compound  space group  system  method  result
D019 Mg0.25Cd0.75  -  In at the Cd position, 1 of 18 replaced  DFT (PBE)  lattice parameter a 6.281 Å; unit-cell parameter c 5.183 Å; average distance from the impurity site to the 12 nearest atoms 3.174 Å; change in cell volume per atom 1.069 %
Ga3Te2Se  C2/m  Ge at the Ga position (next to 1 Ga, 2 Se and 1 Te), 1 of 18 replaced  PBE+D3(BJ)  lattice parameter a 17.34 Å; length of lattice vector b 4.041 Å; unit-cell parameter c 10.17 Å; average distance from the impurity site to the 4 nearest atoms 2.618 Å; change in cell volume per atom 0.673 %
manganous sulfide  R-3m  Sb at the S position, 1 of 14 replaced  DFT (PBE)  lattice parameter a 3.668 Å; unit-cell parameter c 8.849 Å; average distance from the impurity site to the 6 nearest atoms 2.750 Å; change in cell volume per atom 1.829 %
ordered MgSn0.5Si0.5N2  I-4  Ga at the Mg position (site 1 of 2), 1 of 8 replaced  DFT (PBEsol)  lattice parameter a 4.708 Å; unit-cell parameter c 8.822 Å; average distance from the impurity site to the 4 nearest atoms 1.978 Å; change in cell volume per atom 0.163 %
ordered GaAs0.5Sb0.5  R3m  -  DFT (PBEsol)  lattice parameter a 4.167 Å; unit-cell parameter c 40.83 Å
ordered Zr0.5Ti0.5N  R-3m  -  DFT-LDA  lattice parameter a 3.082 Å; unit-cell parameter c 30.27 Å
IrRuSi4  P4/mmm  Co at the Ru position, 1 of 4 replaced  DFT (PBE)  lattice parameter a 3.997 Å; unit-cell parameter c 5.681 Å; average distance from the impurity site to the 8 nearest atoms 2.327 Å; change in cell volume per atom -1.891 %
GeSi2N4  R3m  Se at the N position (site 1 of 4), 1 of 16 replaced  DFT (PBEsol)  lattice parameter a 5.684 Å; unit-cell parameter c 14.11 Å; average distance from the impurity site to the 4 nearest atoms 2.285 Å; change in cell volume per atom 6.429 %
Cd2SSe  P3m1  -  DFT (PBE)  lattice parameter a 4.292 Å; unit-cell parameter c 28.01 Å
ordered GaAs0.8Sb0.2  Cm  Si at the As position (site 3 of 4), 1 of 12 replaced  DFT (PBEsol)  lattice parameter a 13.49 Å; length of lattice vector b 4.039 Å; unit-cell parameter c 9.951 Å; average distance from the impurity site to the 4 nearest atoms 2.384 Å; change in cell volume per atom -0.380 %
B2CSe  -  sheet  DFT (PBEsol)  lattice parameter a 2.945 Å; average nearest-neighbour interatomic distance 1.736 Å; out-of-plane distance between the outermost atoms 2.797 Å; average distance from Se to its 3 nearest neighbors 1.995 Å
AgTi2  -  (001) slab, film thickness ~12 Å  DFT-LDA  lattice parameter a 2.852 Å; average nearest-neighbour interatomic distance 2.788 Å; out-of-plane distance between the outermost atoms 9.822 Å